Simulation summary

We ran DFT-r2SCAN on Sn3O4 (space group P42/mbc) and found that its electrons per atom (filled shells, Sn 5s) is 1.3, its band centre from the valence band top (filled shells, Sn 5s) is -5.05 eV, its electrons per atom (filled shells, Sn 5p) is 1.1, its band centre from the valence band top (filled shells, Sn 5p) is -3.98 eV, its electrons per atom (filled shells, O 2p) is 5.0 and its band centre from the valence band top (filled shells, O 2p) is -4.11 eV.